Simulation summary

At the GGA-PBEsol level, K2YSbTe4 (space group P2/m) shows a Hill shear modulus of 17.22 GPa, a VRH Young's modulus of 43.22 GPa, a VRH Poisson's ratio of 0.255, an isotropic aggregate VP of 3.303 km s⁻¹ and a shear sound speed (polycrystalline) of 1.894 km s⁻¹.
At the GGA-PBEsol level, La2Pd2PAsO2 (space group P4mm) shows a compression modulus of 97 GPa.